DFT results

hexagonal Co (P6_3/mmc), triangular 6-atom Co island on the (0001) surface, non-reconstructed, single atomic layer continuing the substrate stacking, 6×6 surface unit cell, B-step terminated (triangular microfacets) by GGA-PBEsol → relaxation-induced stabilization energy 0.33 eV, mean intra-island bond length 2.379 Å, average vertical distance above the clean terrace plane 1.85 Å, mean magnetic moment of the island's atoms 1.84 μB